carbon (C) (R-3m), Si substitutional (Si_C) (site 1 of 2), 1 in every 64 substituted by optB88-vdW (remark: doubtful: it includes the strain energy of another functional's geometry) -> energy of substitution 3.7 eV
Ge6C (C2/m), P-on-Ge substitution (P_Ge) (site 5 of 6), 1 in every 24 substituted by PET-OMAD-S (machine-learned potential) -> energy of substitution 0.0 eV
SrCa3Zn2 (P4mm), Cu substituting for Zn (next to 4 Ca and 4 Sr), 1 in 8 by DFT-r2SCAN -> energy of substitution 0.6 eV
Hf3Ta4NbC8 (P2/m), Sc-on-Ta substitution (Sc_Ta) (site 1 of 3), 1 in every 8 substituted by r2SCAN+SOC (remark: doubtful: it includes the strain energy of another functional's geometry) -> energy of substitution -0.6 eV
CrRh3 (Pm-3m), Mo-on-Cr substitution (Mo_Cr), 1 in every 8 substituted by PET-OMat-S (machine-learned potential) -> energy of substitution -0.4 eV
PtAgF4 (Fmmm), Co-on-Pt substitution (Co_Pt), 1 in every 4 substituted by DFT-r2SCAN (remark: doubtful: it includes the strain energy of another functional's geometry) -> energy of substitution -2.5 eV
chalcopyrite magnesium germanium diphosphide, Be-on-Mg substitution (Be_Mg), 1 in every 10 substituted by DFT-r2SCAN -> energy of substitution 0.8 eV
Hf2Cu2Ga (P4/mbm), Sn-on-Ga substitution (Sn_Ga), 1 in every 6 substituted by vdW-DF2 (remark: doubtful: it includes the strain energy of another functional's geometry) -> energy of substitution 0.3 eV
In4P3Sb (Pmm2), Pb-on-In substitution (Pb_In) (next to 2 P and 2 Sb), 1 in every 16 substituted by DFT-PBEsol -> energy of substitution 1.2 eV
FeB-type titanium monosilicide, Cd-on-Si substitution (Cd_Si), 1 in every 16 substituted by DFT-r2SCAN -> energy of substitution 2.7 eV
Ga5Al3P6As2 (Cm), Pb-on-Al substitution (Pb_Al) (next to 3 As and 1 P), 1 in every 6 substituted by DFT-HSE06 (remark: doubtful: it includes the strain energy of another functional's geometry) -> energy of substitution 2.8 eV
PtPdNi2Si2 (P4mm), Cu substituting for Ni, 1 in 8 by SevenNet-l3i5 (machine-learned potential) -> energy of substitution 0.8 eV